Simulation summary

Calculations on orthorhombic Ca$_{5}$YMg$_{4}$ (Pmmm, #47) with r2SCAN meta-GGA yield an average QTAIM atomic volume of Ca of 18.7 Å3, an average QTAIM atomic volume of Y of 53.7 Å3 and an average QTAIM atomic volume of Mg of 44.9 Å3.